r²SCAN with spin–orbit coupling gives C$_{2}$H$_{6}$P$_{2}$S$_{6}$ in P2$_{1}$/c a spin-splitting energy ΔE (VB) of 0.00 meV, a linear-in-k valence-band spin-splitting parameter of 0.00 eV Å, a SOC-induced conduction-band spin splitting of 0.00 meV and a spin-splitting coefficient α for conduction electrons of 0.00 eV Å.